Formula, Symmetry, Case, Theory, VBM depth below vacuum [eV]
BeCd3Te4, #121, "(100) facet, 9.4 Å film", DFT-PBEsol, 5.37